Computed values

- Mo7Ag (P4/mmm), neutral interstitial carbon atom, calculated in a cell of 32 atoms: DFT-r2SCAN maximum host-atom displacement 0.464 angstrom
- SrLaGe4(100) (I-4m2), film thickness 6.7 Å: DFT-r2SCAN (remark: doubtful: it includes the strain energy of another functional's geometry) surface energy σ 0.84 J m⁻²
- Fe2Co3Pd3(11-20) (P3m1), film thickness 6.6 Å: HISS DOS near E_F (about ±0.2 eV) 0.211 states/eV per atom, spin polarization ratio near the Fermi energy 6.64 %, maximum site-projected spin moment 3.424 Bohr magnetons
- InAl2NAs2(11-20) (P3m1), film thickness 3.9 Å: N12-SX calculated E_g^dir 2.501 eV